DFT results

r2SCAN gives a (110) film of Cs2CrF6 (about 13 Å thick, with Cl for the outermost F) an electron affinity χ of 6.70 eV.
HSE06 gives a (010)-oriented Y8Zn2In surface (C2/m) (7.7 Å film) a calculated energy band gap of 0.00 eV.
r2SCAN+D3(BJ)+SOC predicts that the neutral In_Ga defect in YIrInGa4 (P4/mmm) (28-atom cell) has a mean density of states in a window of roughly ±0.4 eV centred on EF of 0.279 states/eV per atom.
PBEsol gives the neutral V_W defect in Ba3WO5Cl2 (P2_1/m) (44-atom cell, from the pure elements) (remark: doubtful: the cell isn't fully relaxed) a defect formation enthalpy ΔHf of 13.21 eV.
r2SCAN+D4 predicts that the neutral V_O defect in Sr3InO (Pm-3m) (40-atom cell, from the pure elements) has a defect formation enthalpy ΔHf of 6.54 eV.
vdW-DF-cx gives Ba5BiAs2 (I4/mcm) a mean density of states in a window of roughly ±0.4 eV centred on EF of 0.462 states/eV per atom.
r2SCAN gives the Rh_Al defect in chalcopyrite AgAlSe2 (1 in 8) a lattice constant a of 5.975 angstrom, a cell length c of 11.03 angstrom, a mean dopant–neighbour distance over the 4 closest atoms of 2.433 angstrom and a ΔV_atom/V_atom of -0.021 %.
HSE06 predicts that a (110)-oriented ScTa4Fe5 surface (P4/mmm) (6.4 Å film) (remark: doubtful: it includes the strain energy of another functional's geometry) has a specific surface energy of 2.35 J/m2.
r2SCAN gives the W_Nb defect in Nb2C (P-3m1) (1 in 18) a lattice constant a of 3.125 angstrom, a cell length c of 4.965 angstrom, a mean dopant–neighbour distance over the 3 closest atoms of 2.143 angstrom and a ΔV_atom/V_atom of -0.682 %.
PBEsol gives the Al_Si defect (site 4 of 5) in GeSi7 (Pmma) (1 in 28) (remark: doubtful) a substitution energy E_sub of 0.85 eV.
r2SCAN gives Mn3Sb2 (R-3m) (remark: doubtful) a lowest optical phonon frequency at Γ (imaginary shown as negative) of 54.90 cm-1.
PBEsol predicts that the Ge_Si defect in Sc4Si3 (I-43d) (1 in 12) has a mean density of states in a window of roughly ±0.4 eV centred on EF of 0.519 states/eV per atom.